Computed values

[r2SCAN + SOC] La2ZrS5 (space group #62): undoped Seebeck coefficient with scattering by density of states (900 K) = 120 μV/K